DFT results

Ga2O3 (gallium(III) oxide) [P63/mmc] by PBEsol+D3(BJ) (remark: doubtful: it includes the strain energy of another functional's geometry) -> relative total energy (C2/m phase taken as zero) 46.67 meV per atom